Computed values

monoclinic CoCu₆Ni₄Ru (Cm, no. 8) by r2SCAN (remark: doubtful: it includes the strain energy of another functional's geometry) -> formation energy 0.09 eV per atom